crystal; symmetry; case; functional; remark; result; lab value
Li2FeN2; Ibam; -; r2SCAN linear response, mean field; -; mean-field Néel temperature by linear response 1907 K; -
cubic W3Ir; Pm-3n; -; GGA-PBE; -; magnetic moment 0.00 μB per atom; -
triclinic CsSnS3; P-1; -; the RPA on formation and cohesion (on PBEsol's orbitals); from white Sn; formation energy by the RPA -0.87 eV per atom; -
trigonal Bi4MgTe7; P-3m1; -; HSE06 hybrid DFT; -; calculated least direct gap 0.98 eV; -
cubic zirconium monosilicide; Fm-3m; -; GGA-PBE; -; magnetic moment 0.00 μB per atom; -
Hf2Ni2Sn; P3m1; -; r2SCAN meta-GGA; -; "density 11.12 g/cm³; energy above competing phases 143 meV/atom; cohesive energy 5.52 eV/atom; states at Fermi level 0.26 per eV per atom"; -
tetragonal CuCdPS4; I-4; -; HSE06 hybrid DFT; -; calculated least direct gap 3.42 eV; -
monoclinic rhodium vanadate; P21; gap: HSE06, wavelength: 589, thickness: 500; r2SCAN with independent particles and HSE06's gap, where absorption reaches 1 per μm; by direct transitions alone, 0.12 eV above the indirect gap; photon energy at which absorption reaches 1 per μm 1.55 eV; -
triclinic Cs3IO(IO3)2; P1; -; r2SCAN+rVV10; -; "density 5.04 g/cm³; energy above competing phases 87 meV/atom; cohesive energy 3.13 eV/atom"; -
monoclinic Cu2Mn3O8; C2/m; -; r2SCAN meta-GGA; -; "density 5.36 g/cm³; energy above competing phases 13 meV/atom; cohesive energy 4.70 eV/atom"; density 5.23 g/cm³ (monoclinic, single crystal, directly measured density, not X-ray)
monoclinic K3Fe4S6; C2/m; -; GGA-PBEsol; -; formation energy -0.78 eV per atom; -
rhombohedral Cs2CaSc2S5; R3m; -; r2SCAN+rVV10; the crystal is unstable; energy to give off solid S 2.51 eV per S atom; -
monoclinic Sm3Pt7Sb4; C2/m; -; r2SCAN meta-GGA; 4f moments left out; magnetic moment 0.00 μB per atom; -
tetragonal CuZn2GaTe4; I-42m; -; r2SCAN meta-GGA; -; volume 27.9 Å³ per atom; -
ScSeI; Pmmn; -; r2SCAN meta-GGA; -; electronic permittivity by r2SCAN 6.22; -
Ir2Sn3Bi3; R-3; -; r2SCAN meta-GGA; -; calculated band gap 0.00 eV; -
rhombohedral Rb2Pb(SeO4)2; R-3m; -; HSE06 hybrid DFT; -; calculated band gap 5.27 eV; -
hexagonal La5Pb3I; P63/mcm; -; r2SCAN meta-GGA; -; "largest atomic moment 0.35 μB; magnetisation 0.08 T; size of the spin polarisation at Fermi level 93 %; lead of parallel spins over the best other order 29 meV per magnetic atom"; -
orthorhombic ordered Cs0.5Li0.5Au; Pmmn; -; DD-r2SCANH with spin-orbit coupling; -; calculated band gap 1.21 eV; -
rhombohedral Ba2ThSnO6; R-3; spin polarisation off; r2SCAN meta-GGA; -; volume 16.2 Å³ per atom; -
KZnP; P63/mmc; -; r2SCAN meta-GGA; -; formation energy -0.59 eV per atom; -
Ba2Pt; R-3m; -; r2SCAN+rVV10; -; magnetic moment 0.00 μB per atom; -
Ca2Ni3O8; R-3m; -; r2SCAN+rVV10; -; formation energy -1.71 eV per atom; -
tetragonal CuBeAs; P4/nmm; -; r2SCAN meta-GGA; -; volume 14.0 Å³ per atom; -
KLiMn2O5; P1; -; GGA-PBEsol; -; "largest atomic moment 2.28 μB; magnetisation 0.00 T; lead of parallel spins over the best other order -32 meV per magnetic atom"; -
RbGeBr3; Ama2; -; r2SCAN+rVV10; -; formation energy -1.18 eV per atom; -
monoclinic Tl2ThCl6; P21/c; -; r2SCAN+rVV10; -; magnetic moment 0.00 μB per atom; -
triclinic Sr4ZnTiOs2O12; P-1; -; r2SCAN meta-GGA; -; "largest atomic moment 1.24 μB; magnetisation 0.00 T; lead of parallel spins over the best other order -81 meV per magnetic atom"; -
HgPt2I6; I4/mcm; -; r2SCAN+rVV10; -; formation energy -0.14 eV per atom; -
rhombohedral Na3La5Sb6; R3; -; HSE06 hybrid DFT; -; calculated least direct gap 0.74 eV; -
BaMnSn; P4/nmm; -; r2SCAN+rVV10; -; "largest atomic moment 4.28 μB; magnetisation 0.00 T; size of the spin polarisation at Fermi level 0.0 %; lead of parallel spins over the best other order -150 meV per magnetic atom"; -
triclinic MoIBr3; P-1; -; r2SCAN+rVV10; -; volume 32.1 Å³ per atom; -